Calculations on a neutral N vacancy defect (next to 3 Al and 1 In) in Sc3In2Al3N8 [No. 156] (cell size N_atoms = 48) with DFT (PBEsol) yield a net spin moment of the cell of 0.997 μB and a largest spin moment on one atom of 0.043 μB.